DFT results

| formula | space group | case | functional | remark | result | experiment |
|---|---|---|---|---|---|---|
| NiCoHfSi2 | I-4m2, no. 119 | - | PBE | doubtful: it includes the strain energy of another functional's geometry | formation energy -0.7 eV/atom | - |
| InYP2 | R-3m, no. 166 | - | PBE | - | volume 22 Å³/atom | - |
| WTiO4 | I-4m2 | (100) surface, 5.8 Å film | r2SCAN | doubtful: it includes the strain energy of another functional's geometry | surface energy 1.4 J/m2 | - |
| SnC | P3m1 | N substituting for C (site 1 of 3), 1 in 12 | PBE | - | density of states within about 0.4 eV of the Fermi level 0.151 states/eV per atom | - |
| titanium disulphide | P63/mmc, no. 194 | 2D sheet, 4L | LDA | - | work function 6.3 eV | - |
| AuZnGe2(1 0 0) slab | Pmn21, no. 31 | 6.0 Å thin film | revPBE | - | density of states within about 0.2 eV of the Fermi level 0.346 states/eV per atom | - |
| PdTiSi2 | Pmn21, no. 31 | - | PBEsol | - | lattice constant a 3.910 Å; lattice constant b 5.723 Å; lattice constant c 5.042 Å; density 6.194 g/cm³; mean distance to the nearest neighbour 2.529 Å; shortest distance between two atoms 2.508 Å | - |
| AlCuRuNb | Pmmm, no. 47 | neutral Cu_Nb defect, 32-atom simulation cell | r2SCAN | - | density of states within about 0.4 eV of the Fermi level 0.469 states/eV per atom | - |
| sodium tetraselenophosphate(0 0 1) slab | P-421c, no. 114 | 11.2 Å thin film | PBE | - | electron affinity 3.9 eV | - |
| Al2In3ScN6 | Cm, no. 8 | neutral Al_In defect (site 3 of 3), 36-site supercell, all Δμ = 0 relative to the elemental phases | PET-OMat-S+D3(BJ) (machine-learned potential) | - | formation energy -2.5 eV | - |
| MnMg2B6 | C2/m, no. 12 | - | PBEsol | - | formation energy -0.1 eV/atom | - |
| Ga5AlPN5 | Cm | - | SevenNet-l3i5 (machine-learned potential) | - | longitudinal speed of sound in a polycrystal 6.614 km/s; transverse speed of sound in a polycrystal 3.599 km/s; elastic Debye temperature 512.1 K | - |
| 2H-zinc monosulfide(11-20) slab | - | 5.7 Å thin film | HSE06@PBE | - | theoretical band gap 4.0 eV | bulk ZnS (2H, P63mc): band gap = 3.91 eV (2 K, gap at Gamma) |
| Bi2ZnSe4 | - | As_Se defect (next to 3 Zn) in a sheet, doped with 25% arsenic | r2SCAN | doubtful | work function 5.7 eV | - |
| Cs2Nb2I3Br3 | Amm2 | Cl substituting for I (5-fold site), 1 in 9 | LDA | - | lattice constant a 5.723 Å; lattice constant b 7.930 Å; lattice constant c 14.09 Å; mean distance from the doped site to its 2 nearest neighbours 2.573 Å; change in volume per atom -1.288 % | - |
| Ni2Pd(0 0 1) slab | C2/c, no. 15 | 8.4 Å thin film | PBEsol | - | density of states within about 0.2 eV of the Fermi level 1.687 states/eV per atom; spin polarisation near the Fermi level -81.17 %; largest spin moment on one atom 0.779 μB | - |